DFT results

With Boltzmann transport at a constant relaxation time (r2SCAN's bands fitted to HSE06's, with spin-orbit coupling), we obtain for CdGaSbTe (R3m) (temperature: 300, bands: hse06, doping: 20) a peak power factor with electrons at 300 K for 10 fs of 0.7 μW/(cm K²), a peak power factor with electrons at 300 K for 10 fs along the best axis of 0.9 μW/(cm K²), a ratio of the best axis's peak power factor with electrons at 300 K to the worst axis's at that doping of 2.4, a Seebeck coefficient with 10²⁰ holes per cm³ at 300 K from the bands alone of 79 μV/K, a conductivity mass with 10²⁰ holes per cm³ at 300 K of 0.45 mₑ and a complexity factor with 10²⁰ holes per cm³ at 300 K of 1.5.
With r2SCAN, we obtain for EuNb4O8Sr2Te (P21/m) (remark: the magnetic order is undecided) a largest atomic moment of 6.65 μB, a magnetisation of 0.33 T and a lead of parallel spins over the best other order of 0.0 meV per magnetic atom.
Calculations on the HgO4PdZn2 (001) surface (P2/m) with r2SCAN yield an ionization energy of 5.38 eV.
Calculations on GeO3Zn (Pca21) (temperature: 300) with r2SCAN yield a lattice thermal conductivity along c at 300 K by the Boltzmann equation in r2SCAN of 5.31 W/(m K).